DFT results

## θ-Al2O3 (C2/m), Si on Al's site next to Si on Al's site, charge -1, spin 1/2, on the Al site with 4 O at a mean 1.77 Å and the Al site with 6 O at a mean 1.93 Å, about Cs symmetry, nucleus: Al with 6 O at 1.82 to 2.05 Å, 4.78 Å from the atom with the most spin
DD-PBE0 on HSE06 geometries results
remark: this charge is never the stable one; the isotropic part lacks core polarization
isotropic hyperfine parameter a for ²⁷Al: 33.0 MHz
²⁷Al dipolar hyperfine coupling b (A_∥ = a_iso + 2b): 1.76 MHz

## aluminium nitride (AlN), Sc substitutional on Al neighboring the N vacancy, charge 0, spin 1/2, about Cs symmetry, nucleus: Al with 3 N at 1.88 to 1.90 Å, 2.93 Å from the atom with the most spin
HSE results
remark: the isotropic part lacks core polarization
isotropic hyperfine parameter a for ²⁷Al: -36.4 MHz
²⁷Al dipolar hyperfine coupling b (A_∥ = a_iso + 2b): -2.67 MHz